First-principles data

The (100) face of AlIr2Mg2 (Immm, No. 71) (thickness t = 3.9 Å) was studied in optPBE-vdW, where its vacuum work function equals 4.49 eV. Within BEEF-vdW, the (11-20) face of BaGe2Ni (R-3m, No. 166) (thickness t = 14.2 Å) is found to have a vacuum work function of 3.31 eV. The (001) face of Ba4OZn (Cmcm, No. 63) (thickness t = 10.7 Å) was studied in vdW-DF2, where its vacuum work function equals 1.04 eV. The (11-20) face of Ir2Sc4Si (R-3m, No. 166) (thickness t = 11.3 Å) was studied in PBEsol, where its vacuum work function equals 3.65 eV.